DFT results

formula & symmetry & system & method & remark & surface energy per unit area [J/m2] \\
\hline
YPd2Sn & Fm-3m & (110) surface, 4.7 Å film & r2SCAN & - & 1.00 \\
Ca$_5$LaN$_4$(1 0 0) surface & C2/m, No. 12 & 22.7 Å film & HSEsol & doubtful: it includes the strain energy of another functional's geometry & 0.63 \\
Cd5S3Se2 & Cm & (010) surface, 8.4 Å film & optB88-vdW & doubtful: it includes the strain energy of another functional's geometry & 0.52 \\
LaScIn(0 0 1) surface & P4/nmm, No. 129 & 7.8 Å film & MS-PBEl & doubtful: it includes the strain energy of another functional's geometry & 0.52 \\
CaMgS2 & Cmcm & (001) surface, 10.9 Å film & rSCAN & doubtful: it includes the strain energy of another functional's geometry & 0.34 \\
BaVAsO$_6$(11$\bar{2}$0) surface & P312, No. 149 & 5.0 Å film & PBEsol & - & 0.25 \\
Pt$_4$NiAu(1 1 0) surface & P4/mmm, No. 123 & 7.8 Å film & r2SCAN & - & 1.96 \\
ZrTiN(0 1 0) surface & C2/m, No. 12 & 6.3 Å film & PET-OMat-S (machine-learned potential) & - & 2.04 \\
L21 NbNi$_2$Sn(1 1 0) surface & - & 13.0 Å film & PBEsol & - & 1.50 \\
ordered InP$_{0.25}$As$_{0.75}$(1 0 0) surface & Pmn2$_1$, No. 31 & 4.3 Å film & r2SCAN & - & 0.51 \\
In$_2$SbSe(1 1 0) surface & P4/mmm, No. 123 & 8.9 Å film & r2SCAN & - & 0.31 \\
Zr2NbBi & P4/mmm & (110) surface, 15.5 Å film & r2SCAN+SOC & doubtful: it includes the strain energy of another functional's geometry & 1.28 \\